ClO₃RbU (space group P2₁/m) by HSE (remark: relaxed again to a c axis 13% longer than its try's) => bulk modulus in HSE06 27 GPa, shear modulus in HSE06 10 GPa, Young's modulus in HSE06 26 GPa
C₂CdN₂ (space group C2/m) by r²SCAN => energy of formation 0.46 eV per atom [expt.: C2CdN2 (Pn-3m): formation enthalpy = 39 kcal/mol (298 K)]